Simulation summary

Calculations on the band of the O-H stretch of weakly hydrogen-bonded OH bonded to Si (one mode per cell) at the reacting site after the step O-H* + Si(nPr)Cl3 → O-Si(nPr)Cl2* + HCl on a-SiO2 surface at a coverage of 4.1 OH/nm² (in-plane cell area of 1.5 nm²) with PBEsol (remark: not checked against measurements; one small patch, and a learned potential made the glass; the product may have lower forms; rough, from few k-points) yield an I_IR per cell (in-plane, x + y) of 1400 km/mol.

With PBEsol, we obtain for the band of the rock of AsH2 bonded to Ge (one mode per cell) at the reacting site after the step AsH3(g) → AsH2* + H* (at neighbouring atoms of two dimers in one row (bare Ge and bare Ge)) on clean 2×1-reconstructed Si(001) surface (in-plane cell area of 2.4 nm²) (remark: not checked against measurements; the product may have lower forms) an out-of-plane IR intensity per cell of 3.5 km/mol.